## Co₂RuNi₂Si₁₀ (No. 44)
MACE-MPA-0 (machine-learned potential) results
K0: 177 GPa

## ordered NiGe₀.₅Si₀.₅ (No. 31)
PBE results
K0: 148 GPa

## K8Ag2Au2Bi3Sb (Cm)
PET-OMat-S+D3(BJ) (machine-learned potential) results
K0: 19 GPa

## Ti2NbAl3 (P-3m1)
PBEsol results
K0: 123 GPa

## Ca₁₂N₄As₃P (No. 6)
PET-MAD-S 1.6 (machine-learned potential) results
K0: 63 GPa

## ScInCd₂Al₂O₈ (No. 6)
MACE-MPA-0 (machine-learned potential) results
K0: 146 GPa

## AlB₃P₄ (No. 215)
LDA results
K0: 142 GPa

## Ga₅AlSb₆ (No. 8)
PET-MAD-S 1.6 (machine-learned potential) results
K0: 49 GPa

## ordered In₀.₇₅Ga₀.₂₅As₀.₅P₀.₅ (No. 38)
r2SCAN results
K0: 66 GPa

## ordered Cd₀.₃₇₅Mg₀.₆₂₅S₀.₆₂₅Se₀.₃₇₅ (No. 8)
PET-MAD-S 1.6 (machine-learned potential) results
K0: 55 GPa

## ordered Mg₀.₈Zn₀.₂O (No. 139)
MACE-MPA-0+D3(BJ) (machine-learned potential) results
K0: 163 GPa

## Y₇ScIn₄N₁₂ (No. 139)
MACE-MPA-0+D3(BJ) (machine-learned potential) results
K0: 158 GPa

## WSiC2 (P63mc)
PBEsol results
K0: 232 GPa

## TiHfCN (No. 166)
MACE-MPA-0 (machine-learned potential) results
K0: 262 GPa

## HfTa₂Ge₂Si₄ (No. 21)
PET-OMat-S (machine-learned potential) results
K0: 160 GPa

## ordered Si₀.₂₅Ge₀.₇₅ (No. 115)
GFN1-xTB (tight binding) results
K0: 72 GPa

## Al₂GaB₃P₆ (No. 8)
PBE results
K0: 102 GPa

## Co₂Ni₃Cu (No. 8)
MACE-MPA-0 (machine-learned potential) results
K0: 183 GPa

## Ag3CuI4 (P-43m)
PBE results
K0: 29 GPa

## TiSiO₄ (No. 65)
SevenNet-l3i5 (machine-learned potential) results
K0: 222 GPa

## ordered NbMoSe₀.₅S₂.₅ (No. 6)
GFN1-xTB (tight binding) results
K0: 71 GPa

## Sr₂ZrSnO₆ (No. 225)
MACE-MPA-0 (machine-learned potential) results
K0: 148 GPa

## Ti₃AlO₆ (No. 146)
MACE-MPA-0 (machine-learned potential) results
K0: 207 GPa

## PdNiSi2 (P21/m)
MACE-MPA-0 (machine-learned potential) results
K0: 158 GPa